Crystal	Case	Functional	Remark	Binding energy Eb of the germanium 3d5/2 level with respect to the vacuum level of the surface without adsorbates (calibrated to one measured line) [eV]	Binding energy offset of the germanium 3d5/2 photoemission peak from the substrate's own peak [eV]
adsorbate-free Ge(100) with buckled Ge-Ge dimers in a p(2×2) arrangement	surface Ge atom (bonded to 3 Ge, and to N of the adsorbate; 0.6 Å below the adsorbate-free surface's top heavy atom; one of 2 alike) beside intact adsorbed SiH(NMe2)3, θ = 0.78 nm⁻²	HSE06 ΔSCF on r2SCAN+rVV10 geometries	its lab check passed, but had no case like this; a 3p hole stands in for the 3d one	34.37	0.55